Computed values

1. Pt₄S₅Te₃ in Pm, No. 6, nanosheet, 1 layer: LDA (remark: doubtful) E_vac − E_CBM 4.60 eV
2. Hf₂ZnC(11-20) surface in R-3m, No. 166, 9.7 Å film: r2SCAN mean nearest-neighbour distance 2.351 Å, film thickness (nucleus to nucleus) 8.114 Å, minimum distance between any two atoms 2.109 Å
3. LaCuAlSi2 in I-4m2, neutral La-on-Al antisite, 25-atom cell: LDA near-Fermi-level density of states (DOS, window half-width ≈ 0.4 eV) 0.389 states/eV per atom
4. SrCa₃Ag₈ in C2, No. 5: PBEsol near-Fermi-level density of states (DOS, window half-width ≈ 0.4 eV) 0.392 states/eV per atom, enthalpy of mixing ΔH_mix from the Imma end members CaAg₂ and SrAg₂ 4.133 meV atom⁻¹